DFT results

When N2 adsorbed on bare rutile SnO2(110) (coverage 0.78 per nm², intact) is calculated with r2SCAN+rVV10 (remark: depends on the slab's thickness), the adsorption energy (negative if bound) is -0.42 eV. When a Si atom (in H8NSi3; bonded to 2 H and N, and to O of the surface) of reacted trisilylamine (split into H8NSi3 (on Ga and O) and H (on Ga)) on clean β-Ga2O3(010) surface (at a coverage of 0.73/nm²) is calculated with r2SCAN+rVV10 (remark: the surface is metastable, as it has a lower form; other products may be lower), the length of the shortest silicon–hydrogen bond is 1.47 Å, the distance from Si to its farthest bonded H neighbor is 1.48 Å, the d_Si-N is 1.82 Å, the silicon–oxygen bond distance to the surface is 1.64 Å and the height relative to the topmost heavy atom of the surface before adsorption is 1.6 Å. When Cu(C4H2O4)(H2O)2⁻ (aq) (T-shaped, singlet, ligand bound by 1 carboxyl O; ligand, in any protonation state: maleate) is calculated with ωB97M-V/SMD//B3LYP-D4 with no outer waters, the IAO partial charge of Cu is 0.72 e, the intrinsic atomic orbital charge on the maleate ligand is -1.77 e, the IAO group charge averaged over the water ligands is 0.03 e and the highest IAO charge on any H atom is 0.441 e. We ran LDA on polar orthorhombic (Pca21) HfO2 with Be on 3.12% of the cation sites and compensating vacancies on 1.56% of the O sites (film constrained in plane to the (001) net of the polar phase, biaxially strained by -2%, own lowest-energy orientation, alloy modeled by one Hf31BeO63 SQS) (remark: not checked against measurements) and found that its shortest pseudocubic lattice parameter is 4.892 Å, its second-longest pseudocubic lattice parameter is 5.078 Å and its longest pseudocubic lattice parameter is 5.195 Å. We ran r2SCAN+rVV10 with spin–orbit coupling on Hf_Se defect in a free-standing 2H-MoSe2 monolayer (remark: such values missed their lab check) and found that its transition level ε(+1/0) measured from the VBM is -0.02 eV, its transition level ε(+1/0) measured down from the CBM is 1.48 eV and its charge-state transition energy E(+1/0) on the absolute vacuum scale is -5.50 eV. We ran r2SCAN-D4//ωB97X-D3(BJ) on gaseous BMe2(SiMe3) (name: dimethyl(trimethylsilyl)borane) (remark: not checked against measurements) and found that its vertical ionization potential is 8.47 eV and its adiabatic ionization potential is 7.60 eV. We ran r²SCAN on an H atom (of a hydroxyl; nearest O at 1.008 and 1.56 Å; its O has Ga at 1.83 Å (which has 4 O), Zn at 2.01 Å (5 O)) at interstitial H (charge +1; as a hydroxyl; nearest metals Ga at 2.3 Å, Ga at 2.4 Å, Zn at 2.5 Å, Zn at 2.6 Å and Ga at 3.1 Å) in amorphous In-Ga-Zn-O (In:Ga:Zn = 1:4:1) (remark: such values missed their lab check, which had only other elements; a learned potential made the glass) and found that its ²H quadrupolar coupling constant (C_Q) is 0.168 MHz and its electric field gradient asymmetry parameter is 0.18. We ran r²SCAN on an In atom (bonded to 6 O; 3.71 Å from the defect) at an O vacancy with one H 2.4 Å away (charge -1; as H on metal; the missing O was bonded to 2 In, 1 Ga and 1 Zn; the metals nearest to the vacant site are In at 1.5 Å, In at 1.8 Å, Zn at 2.6 Å, Ga at 2.9 Å and Zn at 3.7 Å) in amorphous In-Ga-Zn-O (In:Ga:Zn = 5:1:3) (remark: such values missed their lab check, which had only other elements; a learned potential made the glass; it may ionize in a larger cell; metals trap two of the electrons, and in HSE06 such forms are almost never as stable as charge +1) and found that its quadrupole coupling constant C_Q of ¹¹⁵In is 130 MHz and its electric field gradient asymmetry parameter is 0.21. We ran r2SCAN-D4//ωB97X-D3(BJ) on the gas-phase oxidative addition of H2S to Rh(acac) giving RhH(acac)(SH) (acac: acetylacetonate) (remark: the same calculation in ωB97M-V missed its lab check on activation energies; a ground state's spin is unsure) and found that its ΔH_TS (298 K, singlet, step 2 of 2, vs. separated reactants) is -162.7 kJ/mol. When the band of the up-and-down vibration of H bonded to three Mo (mixed with the in-plane vibration of H bonded to three Mo; 3 modes per cell) at the reacting site after the step SiH2* → SiH* + H* (earlier: SiH4 dissociates at its bond to H, then the fragment gives H to the face) on bare Mo(110) (1.1 nm² cell) is calculated with r2SCAN+rVV10 (remark: such values missed their lab check in r2SCAN+rVV10; the product may have lower forms), the minimum harmonic wavenumber among the band's modes is 1128 cm⁻¹ and the harmonic wavenumber of the highest mode in the band is 1156 cm⁻¹. When an O atom (bonded to 3 In and 1 Zn; to 4 In and 1 Zn without the defect; 2.73 Å from the defect) at an O vacancy (charge +2; the missing O was bonded to 4 In; nearest metals In at 2.2 Å, In at 2.3 Å, In at 2.4 Å, In at 2.8 Å and Zn at 3.2 Å) in amorphous indium-zinc oxide (1:1 In:Zn) is calculated with LAK on r2SCAN geometries (remark: such values missed their lab check; a learned potential made the glass), the oxygen-17 quadrupolar coupling C_Q is -2.73 MHz. We ran r2SCAN+rVV10 with HSE06 band edges on a substitutional Br impurity at the Se site in antimonselite (Sb2Se3) (4c Wyckoff site, 3 Sb neighbors, mean distance 2.76 Å) (remark: a lower state may be missing; this method missed its lab check) and found that its maximum stable charge state is 1 e and its lowest stable charge state q is -1 e. We ran r²SCAN on Au on Ge's site in zinc-blende GeSi [F-43m] (ordered model, charge +1) (remark: rough, as its electronic state depends on the k-points) and found that its shortest Au–Si interatomic distance is 2.36 Å, its Au–Si stretching force constant for the nearest Si atom is 8.5 eV/Å², its gold–silicon separation for the 2nd through 4th closest neighboring silicon atoms is 2.42 Å and its k_stretch(Au–Si) for the 2nd–4th closest Si atoms to Au is 5.2 eV/Å². We ran r2SCAN on HSE06 geometries on a pair made of a P-site vacancy and an interstitial H atom in zinc-blende GaP [F-43m] (charge +1, spin 1/2, about Cs symmetry, nucleus: Ga with 3 P at 2.34 to 2.37 Å, with the most spin) (remark: this charge is never the stable one; the isotropic part lacks core polarization; in a test radical the isotropic part was over 25% off the all-electron value) and found that its gallium-69 contact hyperfine constant is 1157 MHz and its ⁶⁹Ga anisotropic hyperfine parameter b (A∥ = a + 2b) is 71.5 MHz. When H interstitial near SiO2 on both polar faces of GaN (1.6 Å into the amorphous SiO2 from interface 1, the Ga face, (0001), of GaN against SiO2, bonded to 1 O at charge +1, bonded to 1 Ga at charge -1) is calculated with HSE06 (remark: one site in one model; the H stays a proton, with its electrons on the stack's own atoms; this method missed its lab check), the U_eff = E(q+1) + E(q−1) − 2E(q) at q = 0 is -1.13 eV. When the band of the antisymmetric C-H stretch of CH3 bonded to C (2 modes per cell) at the reacting site before the step Et* → CH2=CH2* + H* (earlier: Et is adsorbed alone) on adsorbate-free Ru(0001) (lateral cell size 1.0 nm²) is calculated with rev-vdW-DF2 (remark: not checked against measurements), the IR intensity per cell with the field normal to the surface is 3.7 km/mol.